Computed values

[r²SCAN] Pd8AuGa2 intermetallic (C2/m): interband ε2 (3 eV) = 10, interband ε2 (5 eV) = 5.4
[r²SCAN] perovskite PdCaH3 (Pm-3m): interband ε2 (0.5 eV) = 8.0, interband ε2 (0.75 eV) = 20, interband ε2 (1 eV) = 6.6, interband ε2 (1.25 eV) = 2.5, interband ε2 (1.5 eV) = 1.2, interband ε2 (2 eV) = 1.2